Calculated properties

* Sr4SnP (101) in P4/mmm, No. 123, 4.4 Å film: DFT (PBEsol) work function 2.16 eV
* V2Pt2SSe7 in Pm, No. 6, I at the Se position (I_Se) (site 2 of 7), 1 in 14: r2SCAN meta-GGA (remark: doubtful: it includes the strain energy of another functional's geometry) substitution energy -0.07 eV
* Nb2W2Mo (010) in Fmm2, No. 42, 6.8 Å film: r2SCAN meta-GGA work function 4.75 eV
* ZrTiWSi2 in Cmmm, No. 65: r2SCAN meta-GGA formation energy -0.72 eV per atom
* Pb6STe5 (10-10) in P-3m1, No. 164, 11.7 Å film: DFT-LDA ionization energy 4.64 eV
* LaAgIn5 in P4/mmm, No. 123, neutral native In interstitial (In_i), 28-atom cell: DFT (PBEsol) density of states within about 0.4 eV of the Fermi level 0.442 states/eV per atom
* SrRuPF (100) in P4/nmm, No. 129, 10.0 Å film: HSE06 hybrid DFT density of states within about 0.2 eV of the Fermi level 0.119 states/eV per atom
* Ir2CoGe4 in C2/m, (110) surface, 9.8 Å film: DFT (PBEsol) work function 4.74 eV